Calculated properties

Formula & Functional & Remark & Conduction offset (film less substrate) [eV] & measured \\
\hline
AlAs(110) [F$\bar{4}$3m]/ZnSe(110) [F$\bar{4}$3m] & r2SCAN+rVV10 & this method missed its lab check & 0.39 & - \\
F-43m AlP(110) on I-42d CuGaSe2(110) & r2SCAN+rVV10 with dielectric-dependent hybrid r2SCAN band edges & this method missed its lab check & 0.31 & - \\
ZnSe(110) [F$\bar{4}$3m]/GaAs(110) [F$\bar{4}$3m] & hybrid DFT (HSE06) & this method missed its lab check & 0.00 & the interface of GaAs with ZnSe: conduction band offset = 0.113 eV (in size, internal photoemission) \\
AlAs(110) [F$\bar{4}$3m]/InP(110) [F$\bar{4}$3m] & r2SCAN+rVV10 with dielectric-dependent hybrid r2SCAN band edges & this method missed its lab check & 0.44 & - \\